Calculated properties

Task: estimate the PBEsol result for CuCNSe in R3m.
Answer: directionally averaged hole effective mass (harmonic mean) 0.466 m_0, modulus of rigidity (Hill average) 15.25 GPa, Young's modulus (Voigt–Reuss–Hill average) 41.37 GPa, elastic tensor component C11 53.99 GPa, elastic tensor component C12 30.87 GPa and elastic tensor component C13 31.85 GPa

Task: estimate the r2SCAN+rVV10 result for intermetallic Ti2Au in I4/mmm.
Answer: density of states within about 0.4 eV of the Fermi energy 0.694 states/eV per atom

Q: What does MACE-MPA-0 (machine-learned potential) give for intermetallic ZrPtCuIn in P42/mmc?
A: The elastic tensor component C44 is 67.08 GPa, the highest Gamma-point phonon wavenumber of the calculated cell is 175.9 cm^-1, the ν_H is 0.369, the longitudinal sound velocity v_l (polycrystalline) is 4.196 km s⁻¹, the polycrystalline transverse sound velocity is 1.914 km s⁻¹ and the Debye temperature from elastic constants is 246.2 K.

Task: estimate the PBEsol result for LiEuTeF in P4/nmm.
Answer: unit-cell parameter a 4.207 angstrom, unit-cell parameter c 9.359 angstrom, mass density 6.126 g cm⁻³, average nearest-neighbor distance 2.614 angstrom and avg. distance from F to its 4 NNs 2.492 angstrom

Q: What does r2SCAN give for TaNi4Zn in F-43m?
A: The density of states within about 0.4 eV of the Fermi energy is 0.755 states/eV per atom.

Q: What does PET-OMAD-S+D3(BJ) (machine-learned potential) give for orthorhombic SiS2 in Ibam (remark: doubtful: it relaxed to a cell whose proportions differ from the given one's by over 8%)?
A: The bulk modulus B is 20 GPa.

Q: What does r2SCAN+SOC give for BaSrEuBi2 in P2/m (1 + 1 superlattice)?
A: The magnetization M is 1.39 μ_B/atom.

Q: What does PBEsol give for MgP2 in I4122?
A: The bulk modulus B is 48 GPa.